Simulation summary

Al$_{5}$Zr$_{6}$C$_{9}$ (space group P6$_{3}$/mmc) / r²SCAN+rVV10 / width of the transparency window above the lowest plasmon 0.00 eV / width of the spectral range with hyperbolic behavior 0.61 eV / chroma in the L*a*b* color space 16 / color coordinate L* 62 / red–green coordinate a* 16 / yellowness (b*) 1
Al$_{3}$HfC$_{3}$ (space group P6$_{3}$/mmc) / r2SCAN meta-GGA / width of the transparency window above the lowest plasmon 0.44 eV / width of the spectral range with hyperbolic behavior 1.37 eV / chroma in the L*a*b* color space 14 / color coordinate L* 53 / red–green coordinate a* -3 / yellowness (b*) -14